1. ordered Hf₀.₆Ti₀.₄Se₁.₈Te₀.₂ (P3m1), Nb_Hf defect (site 1 of 3), substitution level 1/9: r²SCAN+D3(BJ) DOS within ~0.4 eV of EF 0.282 states/eV per atom
2. ordered Cs₂Zn₀.₅Cd₀.₅SbH (Pm): PBEsol enthalpy of formation -0.33 eV atom⁻¹
3. Zr₃Ti₃Sn₂Si (P6̄2m), Mo_Zr defect, substitution level 1/9: r2SCAN substitutional energy 1.55 eV
4. CaTiIr₂Ge (I4̄m2), (100) surface plane, d_slab = 6.0 Å: LDA (remark: doubtful: it includes the strain energy of another functional's geometry) surface formation energy 1.59 J/m2
5. Sc₂IrCo (Fm3̄m), (110) surface plane, d_slab = 11.1 Å: r2SCAN net spin moment 0.16 μ_B/atom
6. NbWMo₃ (I4mm), (100) surface plane, d_slab = 11.1 Å: PBEsol E_vac − EF 4.05 eV
7. V₂Pt₉Ga (P4/mmm), Ni_Pt defect (site 1 of 4), 5.56% Ni-doped: WC DOS within ~0.4 eV of EF 0.852 states/eV per atom, spin polarisation of the electronic states near the Fermi level 50.61 %, net magnetic moment of the simulation cell (spin only) 4.16 Bohr magnetons, maximum local spin moment 1.272 Bohr magnetons
8. PdIn (C2/m), Pb_In defect (next to 5 In and 6 Pd), substitution level 1/15: PBEsol substitutional energy 0.60 eV
9. Ag₂Sn₃Se₈ (C2/m), neutral Ag_Sn defect (site 1 of 2), relative to the pure elements, supercell of 26 atoms: r2SCAN (remark: doubtful: it includes the strain energy of another functional's geometry) defect formation enthalpy ΔHf 0.85 eV
10. LaAu₅ (P6/mmm), Zn_Au defect (6-fold site), 6.67% Zn-doped: AM05 DOS within ~0.4 eV of EF 0.565 states/eV per atom
11. WRuNi₂ (I4/mmm), (100) surface plane, d_slab = 5.4 Å: PBEsol DOS within ~0.2 eV of EF 1.443 states/eV per atom
12. LaScC (Pmmn), (010) surface, 13.7 Å film: PET-OMat-S (machine-learned potential) surface formation energy 0.58 J/m2
13. CoFe2Se4 (C2/m), (010) surface, 8.7 Å film: BEEF-vdW E_vac − EF 5.12 eV
14. Au₃Cu₂ (Fmmm): r2SCAN DOS within ~0.4 eV of EF 0.275 states/eV per atom
15. Na₂Pb₂S₃ (C2/m): HSE06 volume per atom 28.9 Å³ per atom
16. ScAl₂Si (P4/mmm), Sn_Al defect, substitution level 1/16: PBEsol substitutional energy 0.43 eV